Calculated properties

Ba2SrO3 (Fddd) by HISS -> calculated widest gap near the Fermi level 4.287 eV, calculated gap between filled and empty levels 4.287 eV
BaMgS2 (Pnma, no. 62) by HSE -> energy of formation -1.9 eV/atom
SnGe2As4 (P-42m, no. 111) by HSE -> calculated widest gap near the Fermi level 0.580 eV, calculated gap between filled and empty levels 0.580 eV
ZnCdSn2O6 (R3, no. 146) by r²SCAN -> mean electron mass 0.20 m_e
SbH4I (P4/nmm) by r2SCAN+D3(BJ) -> volume 17 Å³/atom
CaYPt2 (Fm-3m), (110) surface, 9.7 Å film by HSE -> calculated band gap 0.0 eV
Au6In2BiSb3 (Pm) by r²SCAN -> density of states within about 0.4 eV of the Fermi level 0.350 states/eV per atom, energy of mixing from Au3InBi2 and Au3InSb2 in the Cmcm structure -1.380 meV/atom
(001) WRh3 surface (Pmmn, no. 59), film thickness 14.2 Å by GGA-PBEsol -> density of states within about 0.2 eV of the Fermi level 1.006 states/eV per atom
Mo5Cr4 (I4/mmm, no. 139), tungsten atom occupying a molybdenum lattice site (WMo) (14-fold site), 20% W substitution by r²SCAN -> density of states within about 0.4 eV of the Fermi level 0.664 states/eV per atom
ZnGa2O4 (zinc gallium oxide) (I41/amd, no. 141), silver atom occupying a gallium lattice site (AgGa), 1-in-8 replacement by r²SCAN -> net spin moment of the cell 2 μB, largest spin moment on one atom 0.734 μB
(010) InAl2Sb3 surface (Imm2, no. 44), film thickness 13.3 Å by r²SCAN -> mean distance to the nearest neighbour 2.690 Å, distance between the film's outermost nuclei 11.88 Å, shortest distance between two atoms 2.647 Å
SrBi2SnO6 (R3, no. 146), neutral oxygen self-interstitial (O_i), pure-element reservoirs, 30-atom supercell by HSE (remark: doubtful: it includes the strain energy of another functional's geometry) -> defect formation energy 0.9 eV
ZrTaNb9 (Cm, no. 8) by WC -> density of states within about 0.4 eV of the Fermi level 1.450 states/eV per atom
Au3Ag7In2 (P3m1, no. 156), neutral antisite gold on the silver sublattice (AuAg) (site 3 of 7), 48 atoms/cell by HSE -> density of states within about 0.4 eV of the Fermi level 0.281 states/eV per atom
BaB2GeO6 (R-3, no. 148) by GGA-PBEsol -> static permittivity 11
Sr2OTe (P4/nmm), Bi substituting for Te, 1 in 8 by EV93 -> net spin moment of the cell 0.993 μB
ZrPtGe (Pnma) by r2SCAN+D3(BJ)-ATM -> calculated band gap 0.0 eV
Ag5Al3 (R3m), Cd substituting for Ag (site 4 of 5), 1 in 20 by r²SCAN -> lattice constant a 2.925 Å, lattice constant c 54.39 Å, mean distance from the doped site to its 12 nearest neighbours 2.913 Å, change in volume per atom 0.581 %
(110) Ta5Mo4Pt surface (P4/mmm, no. 123), film thickness 6.8 Å by EAM (force field) -> surface energy 2.1 J/m2
SrPdZnGa (R3m) by vdW-DF-cx -> density of states within about 0.4 eV of the Fermi level 0.471 states/eV per atom
LiAg3Br4 (I-42m, no. 121), neutral lithium vacancy (VLi), 32 atoms/cell by HSE -> calculated widest gap near the Fermi level 3.039 eV, calculated gap between filled and empty levels 0.000 eV
sulphotsumoite (Bi3Te2S), zinc atom occupying a bismuth lattice site (ZnBi) (next to 3 Bi), 5.56% Zn substitution by r2SCAN+D4 (remark: doubtful: the moment doesn't fit the electron count, so bands are partly filled on this k-mesh) -> calculated gap between filled and empty levels 0.000 eV
Sc4Sb3Se (Pmm2, no. 25), neutral selenium vacancy (VSe), pure-element reservoirs, 32-atom supercell by DFT-LDA (remark: doubtful: it includes the strain energy of another functional's geometry) -> defect formation energy 4.8 eV
Hg5S3Se2 (C2), (100) surface, 14.2 Å film by WC -> electron affinity 5.1 eV